Simulation summary

1. a free-standing (-111) film of 6 cation layers cut from monoclinic (P21/c) ZrO2, with 2 H2O taken up on each face, doped with 1 Ti for Zr per 44 Å² cell, dopants in the outermost cation layer: LDA on r²SCAN+rVV10 geometries (remark: not checked against measurements) energy of solution of rutile TiO2 with formation of monoclinic ZrO2 0.187 eV per Ti
2. α-Al2O3, complex formed by a La atom occupying an Al lattice site and a Ga atom occupying an Al lattice site, charge +1, spin 1/2, about C1 symmetry, nucleus: O with 2 Al at 1.89 to 1.94 Å, 1 Ga at 1.94 Å, 1 O at 2.13 Å and 1 La at 2.22 Å, 2.13 Å from the atom with the most spin: r²SCAN on HSE06 geometries (remark: in a test radical the isotropic part was over 25% off the all-electron value) ¹⁷O Fermi contact term -74.3 MHz, anisotropic part b of the ¹⁷O hyperfine interaction (A∥ = a_iso + 2b) -52.5 MHz
3. N vacancy plus F close to the interface between Si3N4 and a polar face of Al0.25Ga0.75N, 1.4 Å into the Al0.25Ga0.75N from interface 1, the metal face, (0001), of Al0.25Ga0.75N against Si3N4: HSE (remark: one site in one model) spin-only total magnetic moment of the supercell, charge state +1 1 Bohr magnetons, nearest-neighbor distance of the F atom, to Ga, charge state +1 1.988 Å, net atomic charge on the F atom from IAO population analysis, charge state +1 -0.43 e, largest Hirshfeld atomic magnetic moment, on Ga, in charge state +1 0.34 Bohr magnetons
4. bare Ag(111), ordered monolayer of the sulfonic acid C12H26O3S (R-SO3H → RSO3* + ½ H2, R = dodecyl), 3.47 molecules per nm², 1 per cell: r²SCAN+rVV10 on rev-vdW-DF2 geometries (remark: not checked against measurements) ΔE_rxn per molecule (vs uncoated surface + gas, negative if favourable) -1.98 eV, bare-surface work function Φ_0 4.56 eV
5. hydrogenated amorphous silicon carbide (SiC:H) with 42% H (modelled as Si40C44H60), reaction Si-C + H2S → Si-SH + H-C of one molecule with one Si-C bond, at one 1.86 Å bond picked as typical, with the attacked Si bonded to 1 H and 3 C, and the leaving C to 4 Si at angles of 95°, 104° and 109° to the bond: r²SCAN+rVV10 (remark: this method missed its lab check on reaction energies; the glass is a bond-switching model) reaction energy relative to the gas-phase molecule and the pristine glass (negative = exothermic) 1.45 eV
6. In-Ga-O in the amorphous phase (In:Ga at. ratio 1:1), O atom (bonded to 1 In and 2 Ga; 3.01 Å from the defect) at an O vacancy (charge 0; the missing O was bonded to 1 In and 2 Ga; nearest metals Ga at 1.5 Å, Ga at 1.7 Å, In at 2.3 Å, In at 3.5 Å and In at 3.6 Å): r²SCAN (remark: such values missed their lab check; a learned potential made the glass) C_Q(¹⁷O) 5.87 MHz, EFG tensor asymmetry 0.23
7. H-covered Si(111), reaction SnH4(g) + H* → SnH3* + H2(g) (exchange with a surface group; the molecule's Sn atom gives one of its own H atoms to the leaving group, and takes the surface's) at a surface Si atom, 1.15 nm² cell: HSE06-D3(BJ)//r²SCAN+rVV10 (remark: not checked against measurements) intrinsic activation energy (adsorbed state to transition state) 2.09 eV, transition state energy E_TS referenced to the non-interacting reactants 1.84 eV, reverse barrier height measured from the adsorbed product state 2.48 eV, overall barrier for reaction and desorption, taken as the largest uphill energy difference from any earlier to any later state 2.09 eV
8. aqueous conversion of [Fe(C6H6O7)(H2O)3] (octahedral, quintet, ligand bound by 1 alcohol OH and 2 carboxyl O, protonated at carboxyl O and coordinated alcohol O) to [Fe(C6H6O7)(H2O)4] (octahedral, quintet, ligand bound by 1 alcohol OH and 1 carboxyl O, protonated at carboxyl O and coordinated alcohol O), balanced by liquid water; ligand, in any protonation state: citrate: PBE0-D3(BJ)/SMD//B3LYP-D4 with no outer waters (remark: not checked against measurements) standard Gibbs energy change (ΔG°, 25 °C) 16.2 kJ/mol
9. 2H-WS2 (P63/mmc) with Cl on 2.08% of the S sites (7.7×10²⁰ cm⁻³), bulk layered crystal, periodic array of neutral dopants, at the undoped r2SCAN+rVV10 lattice, site symmetry 3m, no spin-orbit coupling: LAK on r²SCAN+rVV10 geometries (remark: not checked against measurements; another form is close in energy, and other methods may prefer it; its carriers are neither clearly free nor bound) doping-induced shift of the lowest sublevel of the split conduction band edge (majority spin) -0.281 eV, spectral weight of the lowest sublevel of the split conduction band edge (majority spin) 22 %, 2nd-lowest majority-spin CBM sublevel shift (doped minus undoped) -0.098 eV, spectral weight of the second-lowest CBM-derived level (majority spin) 16 %, majority-spin shift of the third-lowest conduction-band-edge sublevel upon doping -0.047 eV, majority-spin spectral weight of the third-lowest level of the split bottom of the conduction band 25 %
10. aqueous cleavage of the Zn-O bond of Zn(OH)(H2O)2-OZn(OH)(H2O)2 (a cluster model of an oxide of In, Ga, Zn or Sn, such as IGZO or ITO) by acid hydrolysis with H3O⁺, 3 further explicit waters, etchant at 1 mol/L, hydrolysis: LC-ωPBE-D3(BJ)/SMD//B3LYP-D4 (remark: this method missed its lab check; the change with temperature is unreliable; the metal has fewer neighbors than in many solids, so may react far more easily than its film; the metal may hold too few waters; ωB97M-V's barriers on metals are below measured ones; forms with a further bridge, which can be much lower, were left out) log₁₀(k_TST/s⁻¹) per bond (80 °C, [etchant] = 1 M) 7.1, log₁₀(k_TST/s⁻¹) per bond (160 °C, [etchant] = 1 M) 8.2
11. Ga-Zn-O in the amorphous phase (Ga:Zn at. ratio 1:1), O atom (bonded to 1 Ga and 2 Zn; 2.72 Å from the defect) at interstitial H (charge +1; as a hydroxyl; nearest metals Zn at 2.5 Å, Ga at 2.5 Å, Zn at 2.5 Å, Zn at 2.6 Å and Ga at 2.8 Å): HSE06 on r²SCAN geometries (remark: such values missed their lab check; a learned potential made the glass; includes a lasting rearrangement of the glass) C_Q(¹⁷O) 5.57 MHz
12. P2O5-SiO2 glass with an atomic ratio Si:P of 8:1 (model composition Si32P4O74), reaction Si-O + H2S → Si-SH + H-O of one molecule with one Si-O bond, at one 1.61 Å bond picked as typical, with the attacked Si bonded to 4 O, and the leaving O to 2 Si at an angle of 158° to the bond, before the molecule comes: r²SCAN+rVV10 (remark: the glass is a bond-switching model) q_Bader(attacked Si) 3.27 e, partial charge (Bader) on the leaving O -1.64 e
13. gaseous TaCl4(OAc), name: (acetato)tetrachlorotantalum: binary-encounter-Bethe (BEB) theory on G0W0 levels//ωB97X-D3(BJ) (remark: not checked against measurements) total electron-impact ionization cross section at 100 eV 24.4 Å², total electron-impact ionization cross section at 200 eV 19.5 Å², total electron-impact ionization cross section at 500 eV 11.5 Å², total electron-impact ionization cross section at 1000 eV 6.96 Å²
14. ZrO2(-111) (monoclinic, clean surface), etch step Br2(g) → Br (on 1 O) + Br (on 1 Zr) (Br2 breaking its Br-Br bond), 1.33 nm² cell: HSE06-D3(BJ)//r²SCAN+rVV10 (remark: not checked against measurements; a lower path may exist) barrier height ΔE‡ above the adsorbed pre-reaction complex 0.26 eV, transition state energy E_TS referenced to the free reactants -0.64 eV, backward barrier 0.19 eV
15. gaseous CH3CF=CH2, name: 2-fluoropropene: binary-encounter-Bethe (BEB) theory on G0W0 levels//ωB97X-D3(BJ) (remark: not checked against measurements) electron ionization (EI) cross-section peak energy 84 eV
16. reaction Zr(CH2)* → Zr* + CH2* on Al-terminated D023-ZrAl3(110): harmonic transition-state theory on rev-vdW-DF2 (remark: this method missed its lab check on barriers) log10 of the forward rate constant in s⁻¹ at 200 °C 3.3, log10 of the forward rate constant in s⁻¹ at 300 °C 5.0, log10 of the forward rate constant in s⁻¹ at 400 °C 6.1, 300 °C reverse rate constant per site at unit coverages, log10(k/s⁻¹) 5.4
17. gaseous Al(dmae), name: (2-dimethylaminoethoxo)aluminium: G0W0@ωB97X-D3(BJ)//ωB97X-D3(BJ) (remark: not checked against measurements) vertical ionization energy from occupied level 14 (counted from the HOMO, degenerate levels as one) 21.5 eV, vertical ionization energy from occupied level 15 (counted from the HOMO, degenerate levels as one) 23.8 eV, vertical ionization energy from occupied level 16 (counted from the HOMO, degenerate levels as one) 24.1 eV, vertical ionization energy from occupied level 17 (counted from the HOMO, degenerate levels as one) 29.2 eV, vertical ionization energy from occupied level 18 (counted from the HOMO, degenerate levels as one) 30.2 eV
18. pristine Cu(100), ordered monolayer of the amine C6H7N (R-NH2 → RNH2*, R = phenyl), 3.94 molecules per nm², 2 per cell: optB88-vdW on rev-vdW-DF2 geometries (remark: this kind of calculation missed its lab check; such changes were mostly too negative; noisy by about 0.05 eV; not every molecule is bonded to the surface) work function shift ΔΦ on coating -1.13 eV
19. gaseous Pt(CO)2(thf), name: dicarbonyl(tetrahydrofuran)platinum: ωB97M-V//ωB97X-D3(BJ) (remark: not checked against measurements) vertical ionization energy 8.38 eV, adiabatic ionization energy 7.25 eV, electron affinity (vertical) 0.18 eV, adiabatic electron affinity for forming the anion as weakly bound fragments 0.90 eV, VDE of the anionic complex of weakly interacting fragments 1.21 eV
20. TaN(001)/a-Al2O3/TaN(001) MIM structure with 4.8 added oxygen atoms per nm², Ta atom (bonded to 1 O at 2.08 Å, 5 N at 2.13 to 2.36 Å and 1 F at 2.18 Å; bonded to the added F; in the electrode's outer plane) at interstitial F (2.0 Å into the amorphous Al2O3 from the electrode's outer plane) in a stack: PBEsol ΔSCF on r²SCAN geometries (remark: atoms' shifts narrowly missed their lab check; one small model of the interface; the stack has a lower, rebuilt form) Ta 4f binding energy relative to gas-phase TaF5 (solid referenced to the Fermi level, gas to the vacuum level) -10.80 eV, Ta 4f BE shift vs. the mean BE inside the defect-free electrode 0.49 eV, initial-state contribution to the Ta 4f core-level shift relative to the mean line position inside the electrode without the defect 0.53 eV, total minus initial-state Ta 4f core-level shift, both measured from the mean line inside the electrode in the defect-free model -0.04 eV
21. tetragonal GeO2, Hg atom occupying a Ge lattice site, charge 0, spin 1, about D2h symmetry, nucleus: Ge with 6 O at 1.84 to 1.93 Å, 2.95 Å from the atom with the most spin, mean of 2 alike: DD-PBE0 on HSE06 geometries (remark: the isotropic part lacks core polarization) ⁷³Ge isotropic HF parameter a 6.24 MHz, ⁷³Ge axial hyperfine parameter b (defined by A∥ = a + 2b) -0.06 MHz
22. In-Zn-O in the amorphous phase (In:Zn at. ratio 2:1), In atom (neighbours O at 2.07, 2.07, 2.08, 2.09 and 2.18 Å; nearest metal Zn at 3.22 Å; 2.63 Å from the defect) at interstitial H (charge +1; as a hydroxyl; nearest metals Zn at 2.4 Å, In at 2.6 Å, In at 2.7 Å, In at 2.7 Å and Zn at 3.0 Å): r²SCAN (remark: such values missed their lab check, which had only other elements; a learned potential made the glass; includes a lasting rearrangement of the glass) ¹¹⁵In quadrupolar coupling constant C_Q 169 MHz, EFG tensor asymmetry 0.63
23. an extra Ir atom in amorphous Zn2SiO4, charge +2, Fermi level at mid-gap, mean over cells' lowest sites: HSE06 on r²SCAN geometries (remark: not checked against measurements; a learned potential made the glass) solution energy (atomic Ir reference) -4.94 eV
24. HF/HCl attack on the Si–N bond of Si(OSiH3)3–NHSiH3 (SiON cluster model) in water, 3 further explicit waters, etchant at 1 mol/L, its parts already together, associative path: ωB97M-V/C-PCM//B3LYP-D4 (remark: this method missed its lab check) Gibbs energy change ΔG for forming the prereaction complex from the separated reactants at 25 °C 17.3 kJ/mol, free energy of activation from the separated reactants to the first transition state at 25 °C (Si–F bond formation with 2 hydrogen transfers) 32.4 kJ/mol, ΔG of the adduct intermediate with respect to the separate reactants at 25 °C -1.4 kJ/mol, G_rel(TS2) at 25 °C (Si–N bond rupture, isolated reactants = 0) 13.4 kJ/mol, relative Gibbs energy of the post-reaction complex (25 °C, separated reactants as zero) -58.1 kJ/mol
25. reaction Al(dmap)(CH3)2* → Al(dmap)(CH3)* + CH3* on Al-terminated θ-CuAl2(001) precovered with 3.3 dmap per nm², 1.83 nm² cell, dmap: 1-dimethylamino-2-propoxide: optB88-vdW//rev-vdW-DF2 (remark: this method puts whole depositions too far uphill) reaction energy at infinite separation of the adsorbed species 1.27 eV
26. wurtzite AlN [P63mc], O on N's site next to Ti on Al's site, charge +1, spin 1/2, about Cs symmetry, nucleus: Ti with 3 N at 1.94 to 2.07 Å and 1 O at 2.10 Å, part of the defect and with the most spin: HSE (remark: transition-metal guests' couplings missed their lab check; much of the isotropic part may be the PAW potential's error; the orbital term is left out, and may be large) principal titanium-47 hyperfine parameter closest to zero 16.3 MHz, principal value of A(⁴⁷Ti) with the second-largest magnitude 33.3 MHz, ⁴⁷Ti principal hyperfine coupling constant (largest in magnitude) 72.7 MHz, core-polarization (CP) term of the ⁴⁷Ti contact hyperfine interaction 56.5 MHz
27. complexation equilibrium [VO(H2O)5]²⁺ + C2O4²⁻ ⇌ [VO(C2O4)(H2O)3] + 2 H2O in water, ligand, in any protonation state: oxalate: PBE0-D3(BJ)/SMD//B3LYP-D4 with no outer waters (remark: the same calculation in ωB97M-V/SMD missed its lab check; the method's mean absolute error on like measurements is 10.0 log units) log10 of the association constant at 25 °C 22.2
28. orthorhombic TiSi [Pnma], migration of the Ru interstitial, axes b < c < a: r²SCAN (remark: not checked against measurements) E_m along [010] 1.24 eV, barrier to long-range 3D migration 1.63 eV, highest saddle-point energy along the Ru diffusion path relative to bulk Ru 4.66 eV
29. one F atom replacing one O atom in a-InGaZnO4 at a reduced density of 5.53 g/cm³, at an O site originally bonded to Zn at 1.82 Å, Ga at 1.90 Å, In at 2.21 Å, In at 2.49 Å: HISS (remark: a learned potential made the glass; not checked against measurements; one site in one model) Fermi level, counted upwards from the conduction band minimum, at which the ion takes two electrons and parts into a neutral O vacancy and a distant ion (charge +1) -0.02 eV
30. GaN, complex formed by a Mn atom occupying a Ga lattice site and a F atom occupying a N lattice site, charge +2, Cs symmetry: r²SCAN mean F–Ga distance (defect F to 3 Ga neighbours) 2.163 Å, total spin magnetic moment 4 Bohr magnetons
31. β-Si3N4(0001) with 6.0 × 10^14 cm⁻² NH2 and 6.0 × 10^14 cm⁻² NH, etch step (*N)2(*NH)SiF + HF(g) + NH3(g) → (*N)(*NH)SiF2 + *NH + NH3(g) (HF breaking the Si-N back bond (to *N), with NH3 as the proton's relay), 1.50 nm² cell: ωB97M-V//r²SCAN+rVV10 with a CCSD(T) cluster correction (remark: not checked against measurements; a better way to the gas may need less) E_des(product) 0.22 eV
32. MoN [Pnma], Ge migration by the vacancy mechanism, on Mo's site, paired with a vacancy of Mo, axes b < c < a: PBEsol on r²SCAN geometries (remark: not checked against measurements; the perfect host can distort, which makes this less sure; a structure wasn't relaxed in its final electronic state; activation energies built on it missed their lab check) E_m along [010] 3.03 eV, upper-bound activation energy for migration in three dimensions 3.55 eV, E_saddle,max (solute hops) − E_min (solute–vacancy pair) 3.03 eV